DFT results

Compound, Symmetry, Method, Result
SrLaIn2 intermetallic, P4/mmm, r2SCAN meta-GGA, magnitude of the La quadrupole coupling constant 21.0 MHz; max. NQR freq. (La) 4.49 MHz; electric field gradient (EFG) Vzz at indium nuclei 3.82 ×10²¹ V/m²; quadrupole asymmetry parameter for indium 0.72; magnitude of the In quadrupole coupling constant 71.4 MHz; max. NQR freq. (In) 11.4 MHz
TiIrGe (titanium iridium germanide), Pnma, r2SCAN meta-GGA, magnitude of the Ge quadrupole coupling constant 15.2 MHz; max. NQR freq. (Ge) 2.52 MHz
C12H12CdCl2N2O2, P-1, r2SCAN+rVV10, magnitude of the Cl quadrupole coupling constant 15.6 MHz; max. NQR freq. (Cl) 8.11 MHz
ZnIn4 intermetallic, I4/m, r2SCAN meta-GGA, magnitude of the In quadrupole coupling constant 5.92 MHz; max. NQR freq. (In) 0.977 MHz
ZrZn2Si (zirconium zinc silicide), P4/mmm, r2SCAN meta-GGA, magnitude of the Zn quadrupole coupling constant 13.5 MHz; max. NQR freq. (Zn) 3.58 MHz; electric field gradient (EFG) Vzz at silicon nuclei 5.60 ×10²¹ V/m²; quadrupole asymmetry parameter for silicon 0.00
Sr2ScPt4Ge3, P-4m2, r2SCAN meta-GGA, magnitude of the Sc quadrupole coupling constant 12.3 MHz; max. NQR freq. (Sc) 2.64 MHz
Sr6CaSn(BO3)6, R-3, r2SCAN meta-GGA, magnitude of the B quadrupole coupling constant 2.60 MHz; max. NQR freq. (B) 1.33 MHz
GaBaSbF, P4/nmm, r2SCAN+rVV10, magnitude of the Ga quadrupole coupling constant 8.05 MHz; max. NQR freq. (Ga) 4.02 MHz; electric field gradient (EFG) Vzz at antimony nuclei -15.6 ×10²¹ V/m²; quadrupole asymmetry parameter for antimony 0.00; magnitude of the Sb quadrupole coupling constant 205 MHz; max. NQR freq. (Sb) 61.5 MHz
CaNi2Cu3, P6/mmm, r2SCAN meta-GGA, magnitude of the Ni quadrupole coupling constant 3.89 MHz; max. NQR freq. (Ni) 1.95 MHz; electric field gradient (EFG) Vzz at copper nuclei 4.35 ×10²¹ V/m²; quadrupole asymmetry parameter for copper 0.70; magnitude of the Cu quadrupole coupling constant 23.2 MHz; max. NQR freq. (Cu) 12.5 MHz
Pd3Zn2In2 intermetallic, C2/m, r2SCAN meta-GGA, magnitude of the In quadrupole coupling constant 186 MHz; max. NQR freq. (In) 30.9 MHz
Zr3RuAl3Si2 (zirconium ruthenium aluminum silicide), P-62m, r2SCAN meta-GGA, magnitude of the Ru quadrupole coupling constant 20.9 MHz; max. NQR freq. (Ru) 6.28 MHz; electric field gradient (EFG) Vzz at aluminum nuclei -2.56 ×10²¹ V/m²; quadrupole asymmetry parameter for aluminum 0.47; magnitude of the Al quadrupole coupling constant 9.09 MHz; max. NQR freq. (Al) 2.62 MHz
LiPaNpO6 (lithium protactinium neptunium oxide), P-31c, r2SCAN meta-GGA, magnitude of the O quadrupole coupling constant 1.78 MHz; max. NQR freq. (O) 0.502 MHz
Na2InAlF6 (sodium indium aluminum fluoride), R3, r2SCAN meta-GGA, magnitude of the Al quadrupole coupling constant 0.877 MHz; max. NQR freq. (Al) 0.263 MHz
PuOCl2, Immm, r2SCAN+rVV10, magnitude of the Cl quadrupole coupling constant 13.5 MHz; max. NQR freq. (Cl) 6.91 MHz
HgGeS, P3m1, r2SCAN+rVV10, magnitude of the S quadrupole coupling constant 4.02 MHz; max. NQR freq. (S) 2.01 MHz
Rb2MnSc2S6 (rubidium manganese scandium sulfide), C2/m, r2SCAN meta-GGA, magnitude of the Mn quadrupole coupling constant 4.10 MHz; max. NQR freq. (Mn) 1.13 MHz; electric field gradient (EFG) Vzz at scandium nuclei 0.88 ×10²¹ V/m²; quadrupole asymmetry parameter for scandium 0.16; magnitude of the Sc quadrupole coupling constant 4.69 MHz; max. NQR freq. (Sc) 1.00 MHz